Computed values

Formula, System, Functional, Remark, "Mean Sn 3d BE shift vs. defect-free bulk in the initial-state approximation (2 atoms 3.2 Å from the defect centre, lower-valued of 2 groups at this distance) [eV]", "Initial-state ΔE_B(Sn 3d) w.r.t. perfect crystal (avg. of 2 atoms at r = 3.2 Å from defect center, higher-valued of 2 site types at this r) [eV]"
rutile SnO₂, "Al-vacancy pair (Al_Sn–V_O), net charge +1 e", r2SCAN, "such values missed their lab check, which had only other elements", 0.32, 0.97